{"compound": "TaV₂N₃", "space_group": "P6̄m2", "method": "PBE", "volume per atom [A^3/atom]": 9.5}